First-principles data

The reaction GeH4(g) → GeH3* + H* (dissociative adsorption; GeH3 goes to the Al atom and H to the As atom) at two bonded surface atoms (bare Al and bare As) on clean (110) AlAs (1.36 nm² cell) was studied in r²SCAN+rVV10, where its Ge-Al distance at the transition state (a bond that the reaction forms) equals 2.61 Å, its H-As distance at the transition state (a bond that the reaction forms) equals 1.80 Å, its Ge-H distance at the transition state (a bond that the reaction breaks) equals 2.00 Å and its lower bound on the transition state's imaginary frequency equals 552 cm-1.